Ca2N2Ru [I4/mmm] by HSE06 (remark: doubtful: it includes the strain energy of another functional's geometry) -> E_f -0.62 eV atom⁻¹
CaCu4In [F-43m] by LDA (remark: doubtful: it includes the strain energy of another functional's geometry) -> E_f -0.18 eV atom⁻¹
LaSc2Mg3 [P4/mmm] by LDA -> E_f -0.04 eV atom⁻¹
In2OSc2 [R-3m] by optPBE-vdW -> E_f -1.39 eV atom⁻¹
ordered KNa0.5Li0.5Te0.5Se0.5 [I2_12_12_1] by r²SCAN -> E_f -1.26 eV atom⁻¹
CdF6In2Mn [Fm-3m] by OFR2 (remark: not the ground state; doubtful: it includes the strain energy of another functional's geometry) -> E_f -1.99 eV atom⁻¹
CdO4Sc2 [R3m] by LDA -> E_f -3.02 eV atom⁻¹
As2Ga7P2Sb3 [I-4m2] by PBEsol -> E_f -0.21 eV atom⁻¹
Lu4O14ScTa2Y [C2/m] by SevenNet-l3i5 (machine-learned potential) -> E_f -3.40 eV atom⁻¹
Al4Ga2N3P3 [Cm] by BEEF-vdW -> E_f -0.51 eV atom⁻¹
AsLaOTa [P4/nmm] by PBEsol -> E_f -1.90 eV atom⁻¹
Ca2NH (calcium nitride hydride) [P-3m1] by PET-MAD-S 1.6 (machine-learned potential) -> E_f -0.85 eV atom⁻¹
Br3Cl3GeNaSc [P1] by PBEsol -> E_f -1.57 eV atom⁻¹
ordered Cd0.5Hg0.25Zn0.25Te [Cm] by r²SCAN -> E_f -0.46 eV atom⁻¹
Ag2CdPt [P4mm] by PBEsol+SOC (remark: doubtful: it includes the strain energy of another functional's geometry) -> E_f -0.07 eV atom⁻¹
N2SeZr2 [P-3m1] by RPA@r2SCAN -> E_f -1.75 eV atom⁻¹
ordered Mg0.25Zn0.75ZrRh [I4mm] by HSE06 -> E_f -0.63 eV atom⁻¹
Ga3AlN3Sb [Cm] by PBEsol -> E_f -0.22 eV atom⁻¹
NiAuAl2 [P3m1] by HSE06 -> E_f -0.15 eV atom⁻¹
Mg3O4Sn [P-4m2] by MACE-MPA-0 (machine-learned potential) -> E_f -2.26 eV atom⁻¹
O6PbSc2Sn [R3] by MACE-MPA-0+D3(BJ) (machine-learned potential) -> E_f -2.65 eV atom⁻¹
ordered MoAs1.75P0.25 [P3m1] by PET-OMAD-S (machine-learned potential) -> E_f -0.15 eV atom⁻¹
AsAuC2Mo4 [P-6m2] by r2SCAN-L -> E_f -0.03 eV atom⁻¹
Ti6NbV2Zn3 [Cmmm] by SevenNet-l3i5 (machine-learned potential) -> E_f -0.16 eV atom⁻¹